Computed values

## Y₆Ni₂₃ [P3m1]
DFT (r2SCAN) results
formation energy per atom: -0.26 eV atom⁻¹